Calculated properties

At the DFT-PBEsol level, Zr<sub>4</sub>InGe in P4/mcc, no. 124 shows a DOS near E<sub>F</sub> (about ±0.4 eV) of 0.887 states/eV per atom, a G<sub>VRH</sub> of 65.97 GPa, an aggregate Young's modulus Y (VRH) of 166.0 GPa, an elastic constant C<sub>11</sub> of 170.2 GPa, an elastic constant C<sub>12</sub> of 85.57 GPa and an elastic constant C<sub>13</sub> of 77.69 GPa.
According to r2SCAN+D3(BJ)-ATM, the ordered Y<sub>2</sub>AgIn<sub>0.5</sub>Ga<sub>0.5</sub> (11-20) surface in R-3m, no. 166 (10.2 Å slab) has an E<sub>vac</sub> − E<sub>F</sub> of 3.62 eV.
At the mBEEF level, Mo-site vanadium (11-fold site) in Mo<sub>3</sub>Al<sub>8</sub> in C2/m, no. 12 (on 1 of 9 sublattice sites) (remark: doubtful: it includes the strain energy of another functional's geometry) shows a ΔE<sub>sub</sub> of 0.63 eV.
According to rVV10, Sn-site Bi (site 2 of 3) in Sn<sub>3</sub>PtS<sub>3</sub>Se<sub>5</sub> in P3m1, no. 156 (on 1 of 9 sublattice sites) has a ΔE<sub>sub</sub> of 0.56 eV.